an O vacancy in a stack of monoclinic HfO2(001) between Ti3AlC(001) electrodes, 4.1 Å from the electrode's outer plane at interface 1, in the monoclinic HfO2, at a site bonded to 4 Hf, 7.5×10¹³ per cm²
functional: r2SCAN
remark: one site in one model; not checked against measurements
defect formation energy at the electrode Fermi level, referenced to O2 molecules: 6.26 eV
E_scav(O), this site → interstitial in the electrode interior (negative = exothermic): 2.09 eV
scavenging energy for moving this site's O into an existing C vacancy in the electrode (negative = favourable): 0.63 eV
O transfer energy from this site to the nearer interface (negative = favourable): 0.67 eV

oxygen vacancy in TiN(001)/monoclinic HfO2(010)/TiN(001) capacitor stack with 7.5 nm⁻² of additional oxygen, distance to the outermost electrode plane 9.7 Å, interface 2, in HfO2 (monoclinic), coordination 4 Hf, sheet density 9.4×10¹³ cm⁻²
functional: LAK
remark: one site in one model; not checked against measurements
defect formation energy at the electrode Fermi level, referenced to O2 molecules: 6.57 eV
ΔE for O scavenging from this site into an inner N site of the electrode, displaced N towards or into the interface (negative if favourable): 5.99 eV
scavenging energy for moving this site's O into an existing N vacancy in the electrode (negative = favourable): 1.38 eV
O transfer energy from this site to the nearer interface (negative = favourable): 4.32 eV